Calculated properties

formula	symmetry	theory	result
CH4EuNaO7P2	#14	r2SCAN+rVV10 shifted to the HSE06 gap	n(589 nm) at 24° from the a axis 1.68; 589 nm refractive index for polarization 24° off the c-axis 1.71; index of refraction along b at a wavelength of 589 nm 1.80
MnSn3(PO4)4	#6	r2SCAN+U shifted to the HSE06 gap	n(589 nm) at 37° from the a axis 1.81; 589 nm refractive index for polarization 37° off the c-axis 1.83; index of refraction along b at a wavelength of 589 nm 1.86